Computed values

According to HSE06 + spin-orbit coupling, conduction-band electrons in AsGa3S3 [Cm] has a Seebeck coefficient α for a doping density of 1e+18/cm³ at 900 K of -501 μV/K, a Seebeck coefficient α for a doping density of 1e+19/cm³ at 900 K of -312 μV/K and a Seebeck coefficient α for a doping density of 1e+20/cm³ at 900 K of -162 μV/K.

According to HSE06 + spin-orbit coupling, holes in AgAlGe2O6 [C2/c] has a Seebeck coefficient α for a doping density of 1e+18/cm³ at 900 K of 759 μV/K, a Seebeck coefficient α for a doping density of 1e+19/cm³ at 900 K of 561 μV/K, a Seebeck coefficient α for a doping density of 1e+20/cm³ at 900 K of 362 μV/K and a Seebeck coefficient α for a doping density of 1e+21/cm³ at 900 K of 164 μV/K.

At the r2SCAN + spin-orbit coupling level, electrons in BaAg2SiSeS3 [P1] shows a Seebeck coefficient α for a doping density of 1e+18/cm³ at 900 K of -494 μV/K, a Seebeck coefficient α for a doping density of 1e+19/cm³ at 900 K of -301 μV/K and a Seebeck coefficient α for a doping density of 1e+20/cm³ at 900 K of -143 μV/K.

At the HSE06 + spin-orbit coupling level, conduction-band electrons in Ba2O5Sc2 [P4/mmm] shows a Seebeck coefficient α for a doping density of 1e+18/cm³ at 900 K of -599 μV/K, a Seebeck coefficient α for a doping density of 1e+19/cm³ at 900 K of -402 μV/K, a Seebeck coefficient α for a doping density of 1e+20/cm³ at 900 K of -212 μV/K and a Seebeck coefficient α for a doping density of 1e+21/cm³ at 900 K of -66 μV/K.

According to HSE06 + spin-orbit coupling, conduction-band electrons in O11Sr3Te4 [P-1] has a Seebeck coefficient α for a doping density of 1e+18/cm³ at 900 K of -696 μV/K, a Seebeck coefficient α for a doping density of 1e+19/cm³ at 900 K of -497 μV/K, a Seebeck coefficient α for a doping density of 1e+20/cm³ at 900 K of -298 μV/K and a Seebeck coefficient α for a doping density of 1e+21/cm³ at 900 K of -96 μV/K.

At the r2SCAN + spin-orbit coupling level, holes in Cd2OS [Cm] (remark: The undoped crystal's own electrons and holes change the coefficient by 10 μV/K or more up to 10¹⁸ per cm³ at 600 K and up to 10¹⁹ at 900 K, and the second set's often at heavier doping and lower temperature too. Those values, of which some even have their sign reversed, hang on the gap, and on giving electrons and holes the same relaxation time. r2SCAN usually makes a gap too narrow. HSE06 gives these bands a gap of 1.19 eV) shows a Seebeck coefficient α for a doping density of 1e+18/cm³ at 900 K of -182 μV/K, a Seebeck coefficient α for a doping density of 1e+19/cm³ at 900 K of 343 μV/K, a Seebeck coefficient α for a doping density of 1e+20/cm³ at 900 K of 325 μV/K and a Seebeck coefficient α for a doping density of 1e+21/cm³ at 900 K of 142 μV/K.

According to HSE06 + spin-orbit coupling, holes in Ge2K2O7Pb2 [P-3] has a Seebeck coefficient α for a doping density of 1e+18/cm³ at 900 K of 776 μV/K, a Seebeck coefficient α for a doping density of 1e+19/cm³ at 900 K of 577 μV/K, a Seebeck coefficient α for a doping density of 1e+20/cm³ at 900 K of 379 μV/K and a Seebeck coefficient α for a doping density of 1e+21/cm³ at 900 K of 181 μV/K.

At the HSE06 + spin-orbit coupling level, holes in GeS [P4/nmm] shows a Seebeck coefficient α for a doping density of 1e+18/cm³ at 900 K of 620 μV/K, a Seebeck coefficient α for a doping density of 1e+19/cm³ at 900 K of 433 μV/K, a Seebeck coefficient α for a doping density of 1e+20/cm³ at 900 K of 252 μV/K and a Seebeck coefficient α for a doping density of 1e+21/cm³ at 900 K of 113 μV/K.